Computed values

optPBE-vdW run on Ca2BiS in R-3m finished: density of states within about 0.2 eV of the Fermi level = 0.341 states/eV per atom, mean Fermi velocity = 5.818 10⁵ m/s
DFT (LDA) run on Zr4GaSi in I422, V_{Zr}[0], 24-atom cell, from the pure elements (remark: doubtful: it includes the strain energy of another functional's geometry) finished: defect formation energy = 4.3 eV
AM05 run on TaCo2Al in Fm-3m, As substituting for Co, 1 in 16 finished: density of states within about 0.4 eV of the Fermi level = 0.711 states/eV per atom, spin polarisation near the Fermi level = -17.87 %, net spin moment of the cell = 12.43 μB, largest spin moment on one atom = 0.918 μB
DFT-PBEsol run on Ti3NSe in Cmcm finished: elastic Debye temperature = 531.4 K
DFT-HSE06 run on SrPdAl3, film, in (100) orientation,, about 13 Å thick, with Mg for the outermost Al finished: density of states within about 0.2 eV of the Fermi level = 0.380 states/eV per atom
PET-MAD-S 1.6 (machine-learned potential) run on CaYIn6 in P4/mmm, La_{Y}, 1 in 4 finished: substitution energy = -0.2 eV
DFT-r2SCAN run on Au4Cu2Zn3 in C2/m finished: volume = 15 Å³/atom
HSE12s run on Nb6PtGa(100) slab in I4/mmm, 9.5 Å film (remark: doubtful) finished: density of states within about 0.2 eV of the Fermi level = 0.929 states/eV per atom
DFT-PBEsol run on BaCuAs in Cmcm finished: volume = 24 Å³/atom
DFT-HSE06 run on CoNi2Au3Sn6(100) slab in C2/m, 19.0 Å film finished: calculated band gap = 0.0 eV
SevenNet-l3i5 (machine-learned potential) run on NaAcPb2Se2S2 in Imm2 finished: highest zone-centre vibration of the computed cell = 199.6 cm⁻¹, energy of mixing from NaAcPb2S4 and NaAcPb2Se4 in the I-4m2 structure = 5.212 meV/atom
BEEF-vdW run on CdHg3Se2Te2(11-20) slab in R3m, 11.2 Å film finished: electron affinity = 4.8 eV
r2SCAN+rVV10 run on Ti2WCu in P4/mmm, neutral W-on-Ti antisite, 32-atom cell finished: density of states within about 0.4 eV of the Fermi level = 0.928 states/eV per atom
PET-OMat-S (machine-learned potential) run on BaB6 (barium boride) in Pm-3m, Ba_{i}[0], 56-atom cell, Ba-rich finished: defect formation energy = 9.9 eV
DFT-HSE06 run on CaPb3Zr4O12 in P1 finished: lattice constant a = 5.817 Å, lattice constant b = 5.881 Å, lattice constant c = 8.224 Å
DFT-PBEsol run on GeSi2C2Sn in Pmm2 finished: density of states within about 0.4 eV of the Fermi level = 0.168 states/eV per atom